Computed values

ligand-exchange equilibrium [Cu(H2O)6]²⁺ + C5H5N ⇌ [Cu(C5H5N)(H2O)4]²⁺ + 2 H2O in water, ligand, in any protonation state: pyridine by PBE0-D3(BJ)/SMD//B3LYP-D4 with no outer waters (remark: the same calculation in ωB97M-V/SMD missed its lab check; the method's mean absolute error on like measurements is 8.8 log units) → log10 of the binding constant at 25 °C 5.7
replacement of H2O in [HfCl4(H2O)2] by Cl⁻ to form [HfCl5(H2O)]⁻ in aqueous solution by DLPNO-CCSD(T)/CBS//B3LYP-D4 plus ωB97M-V/SMD solvation with no outer waters (remark: the same calculation in ωB97M-V/SMD missed its lab check; the method's mean absolute error on like measurements is 9.5 log units) → log10 of the binding constant at 25 °C 7.9